Calculations on the gas-phase addition RuO4 + SiH2Cl2 → RuO3(SiH2ClO)Cl with ωB97M-V//ωB97X-D3(BJ) (remark: not checked against measurements; a species has a lower, rearranged form) yield a H(products) − H(reactants) at 298 K of 84.9 kJ/mol, a reaction Gibbs free energy (T = 100 °C, p = 1 bar) of 137.5 kJ/mol, a reaction Gibbs free energy (T = 200 °C, p = 1 bar) of 152.4 kJ/mol, a reaction Gibbs free energy (T = 300 °C, p = 1 bar) of 167.1 kJ/mol and a reaction Gibbs free energy (T = 400 °C, p = 1 bar) of 181.8 kJ/mol. Calculations on interstitial hydrogen near the interface between HfO2 and Si(001) (0.9 Å into the Si from interface 1, the upper (001) face of Si against HfO2, bonded to 1 O at charge +1, bonded to 1 Si at charge -1) with HSE06 (remark: one site in one model; one charge is only metastable; this method missed its lab check) yield a defect level (0/-1) above E_V of silicon of -0.19 eV, a (0/-1) charge transition level below the CBM of Si of 1.32 eV, a (0/-1) charge transition level above the VBM of amorphous HfO2 of 1.99 eV and an E_CBM(a-HfO2) − ε(0/-1) of 3.57 eV. Calculations on a Ga atom (bonded to 5 O; 3.75 Å from the defect) at an O vacancy (charge +2; the missing O was bonded to 1 In and 3 Ga; nearest metals In at 2.0 Å, Ga at 2.2 Å, Ga at 2.4 Å, Ga at 2.8 Å and Ga at 3.3 Å) in amorphous ternary oxide containing indium and gallium in a mole ratio of 1 to 5 with r²SCAN (remark: such values missed their lab check; a learned potential made the glass; includes a lasting rearrangement of the glass) yield a C_Q (e²qQ/h) of ⁷¹Ga of -21.7 MHz and a η_Q of 0.52. Calculations on a Ga atom (bonded to 4 O at 1.80 to 1.92 Å) in amorphous form of InGaZnO4 (defect-free, melt-quenched sample 4) with LAK on r²SCAN geometries (remark: such values missed their lab check; a learned potential made the glass) yield a C_Q (e²qQ/h) of ⁷¹Ga of 22.3 MHz. With binary-encounter-Bethe (BEB) theory on Hartree-Fock orbitals with an ωB97M-V threshold, we obtain for gaseous WO(NH2) (name: amidooxotungsten) (remark: not checked against measurements; Hartree-Fock's electronic state may differ from DFT's) a maximum total electron ionization cross section σ_max of 8.66 Å² and an electron energy at the ionization cross section maximum of 78 eV. Calculations on substitutional F on the O site in amorphous In-Ga-O (In:Ga = 3:1) (n-type limit (E_F at the CBM), chemical potentials set by ½F2 and ½O2, original first shell of the O site: Ga at 1.85 Å, In at 2.17, 2.31 and 2.32 Å) with HISS (remark: a learned potential made the glass; not checked against measurements; one site in one model) yield an E_form, charge state +1 of -0.26 eV. With harmonic transition-state theory on rev-vdW-DF2, we obtain for the reaction MoCp(CO)2(NO)* → MoCp(CO)(NO)* + CO* on Mo(110) precovered with 1.1 (Cp) per nm² (surface cell area 1.75 nm²) (remark: this method missed its lab check on clean surfaces' barriers; it may split as it lands; the barrier may be too high, as the path starts above the reactants' lowest state; may be too fast, as any rise to the separated fragments isn't counted) a log10 of the forward rate coefficient in s⁻¹ at 200 °C of 5.1, a log10 of the forward rate coefficient in s⁻¹ at 300 °C of 6.5 and a log10 of the forward rate coefficient in s⁻¹ at 400 °C of 7.6. With r²SCAN, we obtain for a Ga atom (neighbours O at 1.84, 1.88, 1.95, 1.97 and 2.09 Å; nearest metal Zn at 2.96 Å) in a-InGaZnO (In:Ga:Zn = 2:1:2) (defect-free, melt-quenched sample 4) (remark: not checked against measurements; a learned potential made the glass) a Ga 1s binding energy shift in the initial-state approximation, relative to the Ga mean in the pristine film of -0.08 eV. Calculations on the first transition state in the aqueous cleavage of the Si-Cl bond of Si(SiH3)3-Cl (a cluster model of silicon after a halogen's etch) by HF (3 further explicit waters, etchant at 1 mol/L, associative path; at this point: Si-F forms) with B3LYP-D4/C-PCM yield a Si–Cl distance to the leaving group of 2.202 Å, an imaginary frequency magnitude of 108 cm-1, a Si···F distance for the bond being formed of 2.418 Å and an angle between the forming bond and the leaving-group bond of 175 °. Calculations on a phosphorus-on-silicon substitution paired with a zirconium-on-silicon substitution (P_Si–Zr_Si) in low quartz (silica) (C1 geometry, q = +1) with r²SCAN yield a mean separation of the defect's phosphorus atom from 4 neighbouring oxygen atoms of 1.531 Å and a total magnetic moment (spin contribution) of 0 μ_B. Calculations on the reaction PhSH → SH* + C6H5* (PhSH = benzenethiol) on bare TiN(100) slab (1.16 nm² supercell) with rev-vdW-DF2//r²SCAN+rVV10 (remark: not checked against measurements) yield a final-state energy with products adsorbed, relative to reactants at infinite separation of -1.18 eV. Calculations on Hf0.5Zr0.5O2 in the tetragonal P42/nmc structure with In replacing 18.8% of the cations, charge-balanced by vacancies on 4.69% of the O sites (zero stress, one Hf13Zr13In6O61 special quasirandom structure (SQS)) with r²SCAN+rVV10 (remark: this method missed its lab check; the tetragonal cell is distorted, and is tetragonal only on average; nearer to cubic than to tetragonal) yield a mean static dielectric constant at fixed strain of 26.7, a minimum principal value of the static relative permittivity tensor at fixed strain of 23.3, an intermediate principal static dielectric constant at constant strain of 27.2 and a highest principal static k value at fixed strain of 29.5. With ωB97M-V//ωB97X-D3(BJ), we obtain for the gas-phase dissociative ionization e⁻ + GeH3(tBu) → GeH3⁺ + tBu + 2 e⁻ (remark: not checked against measurements) a thermochemical threshold E_th(0 K) of 10.83 eV. With r²SCAN ΔSCF on r²SCAN+rVV10 geometries, we obtain for a surface Hf atom (bonded to 6 O, and to O of the adsorbate; 1.8 Å below the adsorbate-free surface's top heavy atom) beside intact adsorbed iPrOH on hydroxylated monoclinic HfO2(-111), with 2.3 terminal OH and 2.3 bridging OH per nm² (coverage 0.76 per nm²) (remark: its lab check passed, but had no case like this; less sure for a transition metal in a compound) a binding energy offset of the hafnium 4f7/2 photoemission peak from the substrate's own peak of 0.16 eV, an initial-state component of the Hf 4f7/2 binding energy shift with respect to the substrate line of 0.09 eV and a final-state contribution to the Hf 4f7/2 core-level shift relative to the substrate peak of 0.07 eV. Calculations on CH3CH2C(ads) on Ir(111) with rev-vdW-DF2 yield a shortest C-Ir distance (adsorbate C, surface Ir) of 2.03 Å, a largest C-C bond length inside the adsorbate of 1.53 Å and an intra-adsorbate C–H bond length of 1.10 Å. Calculations on an isolated pair of neutral F and Y atoms (lowest electronic state found, spin-unrestricted) with scalar-relativistic Hartree-Fock (remark: unlike r2SCAN's) yield a N_α − N_β at R = 0.7 Å of 2.